Computed values

Within harmonic transition-state theory on rev-vdW-DF2, the reaction TaCl* + H* → Ta* + HCl* on Al-terminated Al3Ta(110) (remark: this method missed its lab check on barriers; a lower minimum lies just before the saddle) is found to have a log10 of the site-normalized forward rate constant in s⁻¹ at unit coverages, 200 °C of -8.6, a log10 of the site-normalized forward rate constant in s⁻¹ at unit coverages, 300 °C of -4.8 and a log10 of the site-normalized forward rate constant in s⁻¹ at unit coverages, 400 °C of -2.1.
Within r2SCAN+rVV10, the etch step *NH2 + *NH → *N + NH3(g) (NH3 forming from NH2 and a neighbouring NH; once the site has reacted with 3 HF) on bare β-Si3N4(0001) (1.50 nm² cell) (remark: not checked against measurements; the surface is metastable, as it has a lower form) is found to have a reaction energy of the product desorption step of 2.47 eV.
An O atom (bonded to 3 Ga; 3.39 Å from the defect) at interstitial H (charge -1; as a hydroxyl; nearest metals Ga at 2.5 Å, Ga at 2.5 Å, Ga at 2.8 Å, Ga at 3.0 Å and Ga at 3.0 Å) in amorphous Ga2O3 was studied in r2SCAN (remark: not checked against measurements; a learned potential made the glass; metals trap two of the electrons, and in HSE06 such forms are almost never as stable as charge +1; includes a lasting rearrangement of the glass; without the cell's charged background, about 0.2 eV higher per unit of positive charge; with the core hole its sign may differ), where its initial-state oxygen 1s core-electron binding energy minus its mean value in the film without defects equals -0.29 eV and its initial-state ΔBE(O 1s) vs. the same atom without the defect equals 0.07 eV.
a free-standing (101) film of 7 cation layers cut from polar orthorhombic (Pca21) HfO2 (polar axis c, bare) was studied in r2SCAN+rVV10 (remark: not checked against measurements; it may have no barrier to the lower form; only metastable), where its vertical distance from cation layer 1 to cation layer 2, counted from the surface with positive bound charge equals 1.364 Å, its vertical distance from cation layer 2 to cation layer 3, counted from the surface with positive bound charge equals 2.022 Å, its vertical distance from cation layer 3 to cation layer 4, counted from the surface with positive bound charge equals 1.758 Å, its vertical distance from cation layer 4 to cation layer 5, counted from the surface with positive bound charge equals 1.871 Å, its vertical distance from cation layer 5 to cation layer 6, counted from the surface with positive bound charge equals 1.939 Å and its vertical distance from cation layer 6 to cation layer 7, counted from the surface with positive bound charge equals 1.599 Å.